2H-WS₂ [P6₃/mmc], Pb on the W site | HSE06 | distance between Pb and its nearest neighbor S in the 0 charge state 2.56 Å | Pb displacement from the ideal lattice site, charge state 0 0.08 Å | distance between Pb and its nearest neighbor S in the -1 charge state 2.55 Å | Pb displacement from the ideal lattice site, charge state -1 0.08 Å | distance between Pb and its nearest neighbor S in the -2 charge state 2.56 Å | Pb displacement from the ideal lattice site, charge state -2 0.12 Å